Calculated properties

When triethylaluminium adsorbed on a full inhibitor layer of (dimethylamino)trimethylsilane (bound by SiMe3(NMe2) + H* → SiC3H9* + C2H7N; 2.8 per nm²), less one molecule per cell, on amorphous SiO<sub>2</sub> with 4.1×10¹⁴ OH/cm² (1.45 nm² cell) is calculated with optB88-vdW//r2SCAN+rVV10 (remark: not checked against measurements; one patch of a glass that a learned potential made; the slab has a lower form), the energy change on adsorption of the intact molecule (negative if bound) is -1.20 eV.
When tetrakis(ethylmethylamido)hafnium adsorbed on a full inhibitor layer of acetic acid (bound by AcOH + NH2* → C2H3O2* + NH3; 4.3 per nm²), less one molecule per cell, on NH<sub>2</sub>/NH-terminated amorphous Si<sub>3</sub>N<sub>4</sub> (4.3 NH<sub>2</sub>/nm², 4.3 NH/nm²) (1.16 nm² cell) is calculated with optB88-vdW//r2SCAN+rVV10 (remark: not checked against measurements; crowded by its periodic images; one patch of a glass that a learned potential made; the slab has a lower form), the energy change on adsorption of the intact molecule (negative if bound) is -1.45 eV.
We ran rev-vdW-DF2//r2SCAN+rVV10 on 1,2-ethanedithiol adsorbed on bare W(110) surface (1.13 nm² cell) (remark: this method missed its lab check on desorption) and found that its energy change on adsorption of the intact molecule (negative if bound) is -2.73 eV.
We ran r2SCAN+rVV10 on MoCl5 adsorbed on a full inhibitor layer of butanethiol (bound by BuSH → C4H9S* + ½ H2; 5.7 per nm²), less one molecule per cell, on bare Ru(0001) (1.57 nm² cell) (remark: not checked against measurements; it binds more strongly between the inhibitors; the adsorbed precursor is ionized, so this holds only at about one per cell) and found that its energy change on adsorption of the intact molecule (negative if bound) is -2.11 eV.